DFT results

We ran r²SCAN on F at the Σ5(001) twist GB in fcc Cu (solute coverage of 1.56 nm⁻²) (remark: this method missed its lab check) and found that its segregation energy from its most stable site in bulk Cu (negative if bound) (most stable site) is -0.75 eV.